Simulation summary

Al_N in the TiN(001)/m-ZrO$_2$(010)/TiN(001) stack with 5.5 excess O per nm², site 2.0 Å from the electrode's outer plane (interface 1), 5 Ti neighbours, 9.2×10¹³ /cm²
functional: r2SCAN
remark: one site in one model; the defect moves or rebonds away from this site; includes another atom's leaving its site
minimum bond length at the Al atom (Al–O bond): 1.82 angstrom
Bader partial charge of Al: 2.59 e

decomposition of adsorbed Mo(C$_6$H$_6$)$_2$ to adsorbed Mo(C$_6$H$_6$) and adsorbed C$_6$H$_6$ on the Mo(110) surface
functional: r2SCAN+rVV10//rev-vdW-DF2
remark: this method puts whole depositions too far uphill
reaction energy with each species adsorbed separately: -3.64 eV

ligand dissociation step AlH$_2$(Me-amd)(ad) → AlH$_2$(ad) + Me-amd(ad) on the Al/Co-terminated (110) face of CoAl, Me-amd: N,N'-dimethylacetamidinate
functional: rev-vdW-DF2
remark: this method puts whole depositions too far uphill
reaction energy with each species adsorbed separately: 0.75 eV

gaseous PEt2, name: diethylphosphorus
functional: binary-encounter-Bethe (BEB) theory on Hartree-Fock orbitals with an ωB97M-V threshold
remark: not checked against measurements
electron-impact ionisation rate coefficient for Maxwellian electrons at kT = 2 eV: 6e-16 m³/s
electron-impact ionisation rate coefficient for Maxwellian electrons at kT = 3 eV: 3.9e-15 m³/s
electron-impact ionisation rate coefficient for Maxwellian electrons at kT = 5 eV: 2.2e-14 m³/s
electron-impact ionisation rate coefficient for Maxwellian electrons at kT = 10 eV: 1.1e-13 m³/s

w-GaN, stress-free, single domain
functional: r2SCAN
elastic stiffness constant C$_{11}$: 362 GPa
elastic stiffness constant C$_{12}$: 132 GPa
elastic stiffness constant C$_{13}$: 95 GPa
elastic stiffness constant C$_{33}$: 399 GPa
elastic stiffness constant C$_{44}$: 98 GPa

bare α-Al2O3(0001), surface Al atom (bonded to 6 O; 0.7 Å below the adsorbate-free surface's top heavy atom) beside reacted Cl2 (split into Cl (on O) and Cl (on Al)), coverage 0.73 per nm²
functional: r2SCAN ΔSCF on r2SCAN+rVV10 geometries
remark: its lab check passed, but had no case like this; its calibration, in a metal, may not carry over; other products may be lower
BE(Al 2p3/2) relative to E$_{vac}$ of the surface prior to adsorption (single-line experimental calibration): 78.75 eV

N in place of one Si atom 1.6 Å below the Ni/Si-terminated NiSi(010) surface, axes b < a < c, N relaxes off the site
functional: rev-vdW-DF2
remark: metastable, as a structure with a displaced host atom lies lower
z(N) − z(top atoms of clean surface): 0.22 angstrom
deviation of the nitrogen atom from the regular lattice position: 2.21 angstrom
nearest N–Si separation: 1.76 angstrom
nearest N–Ni separation: 1.97 angstrom
partial charge on N from Bader analysis: -1.76 e
maximum relaxation distance of any host atom: 0.67 angstrom

gaseous TeOF, name: fluorooxotellurium
functional: B2GP-PLYP-D3(BJ)//ωB97X-D3(BJ)
EA_ad: 1.95 eV

monoclinic HfO$_2$, W on the Hf site, spin magnetic moments of 2 and 1 μB in charge states -2 and -3, respectively, metastable in charge state -3
functional: r2SCAN
remark: one charge is never the lowest (negative U); the same atoms are lower as another defect; one charge would lose its carrier to a band; such energies were too low in their lab check
vertical photoionisation energy for electron release from charge state -3: 1.01 eV

SiH$_2$Cl/CoSi(100) adsorption system (Co/Si-terminated, 20.5 Co/nm² preadsorbed), simulation cell of 1.17 nm² in the surface plane
functional: rev-vdW-DF2
remark: this method missed its lab check on clean surfaces; an adsorbed state may be short-lived
E$_{form}$ (ref. SiH$_4$(g), HCl(g), H$_2$(g)): -2.98 eV
ΔΔE_ads vs. clean surface (positive = weaker binding): -0.69 eV

V2H in C2/m, r2SCAN structure, axes b < a < c
functional: LAK + Boltzmann transport with a constant mean free path
remark: the same calculation in r2SCAN missed its lab check; the lattice has imaginary phonons at 295 K in one or more functionals
directional mean of the ordinary Hall coefficient for ω$_{cτ}$ ≪ 1 at 295 K (R$_H$ < 0 for electrons): 1.52 ×10⁻¹⁰ m³/C

F at the Rh Σ3 (111)[1$\bar{1}$0] symmetric tilt GB (fcc), area per solute atom of 0.75 nm²
functional: PBEsol
remark: the same calculation in r2SCAN missed its lab check
segregation energy at the most stable site, relative to a substitutional site in bulk Rh (negative = favorable segregation): -0.18 eV